Simulation summary

When (Gd_Hf, V_O) defect pair at the 180° domain wall parallel to (010) in the polar orthorhombic Pca2₁ phase of HfO2 (tetragonal mode flipped at the wall with zero polar-layer shift (local Pbca stacking), total defect charge +1, sites (0, 0, 0) and (0.25, -0.25, 0.25) of the nonpolar prototype cell, 3-fold O site, areal pair density 1/(53 Å²)) is calculated with r2SCAN+rVV10, the shortest bond of Gd (at its best place at the wall) is 2.14 Å, the Bader charge of Gd (at its best place at the wall) is 2.17 e, the shortest bond of Gd (in its preferred domain) is 2.14 Å and the Bader charge of Gd (in its preferred domain) is 2.18 e.